{"compound": "BiAlO3", "space_group": "Amm2, No. 38", "method": "TASK", "computed band gap [eV]": 3.79}
{"compound": "MgCdHgTe3", "space_group": "Imm2, No. 44", "method": "r2SCAN0", "computed band gap [eV]": 2.18}
{"compound": "AgAl3", "space_group": "P4/nmm, No. 129", "method": "DFT-PBEsol", "computed band gap [eV]": 0.00}
{"compound": "SrMgAgSn2", "space_group": "I-4m2", "system": "+3% uniaxial strain along [001]", "method": "DFT-HSE06", "computed band gap [eV]": 0.00}
{"compound": "Hf4Te3Se", "space_group": "C2, No. 5", "method": "DFT-HSE06", "computed band gap [eV]": 0.00}
{"compound": "MoFeCoPb", "space_group": "F-43m, No. 216", "method": "DFT-HSE06", "computed band gap [eV]": 0.00}
{"compound": "Ag2SnGeBr6", "space_group": "R3, No. 146", "method": "DFT (LDA)", "computed band gap [eV]": 2.31}
{"compound": "InGa4P5", "space_group": "Imm2", "method": "HLE16", "computed band gap [eV]": 1.90}